## vanadyl pyrophosphate (Pbcn)
r2SCAN+U results
energy above hull (E$_{hull}$): 7 meV/atom
density: 3.43 g/cm^3

## silver(II) oxide (P2$_{1}$/c), calculated at 300 K
DFT (r2SCAN) results
frequency below which phonons contribute 50% of κ$_{L}$ in 100 nm grains: 89 cm-1
frequency below which phonons contribute 90% of κ$_{L}$ in 100 nm grains: 257 cm-1

## Ti$_{6}$Ir$_{7}$Al$_{16}$ intermetallic (Fm$\bar{3}$m)
DFT (r2SCAN) results
remark: In frozen waves, with the same functional and other k-points, the mode nearest to the one at 84i cm⁻¹ lies at 71i, so that frequency is doubtful
elastic bulk modulus: 166 GPa

## NiIrSbO$_{6}$ (P4$_{2}$nm), calculated at 600 K
r2SCAN+U results
ω at 50% κ$_{ph}$ accumulation: 80 cm-1
ω at 90% κ$_{ph}$ accumulation: 159 cm-1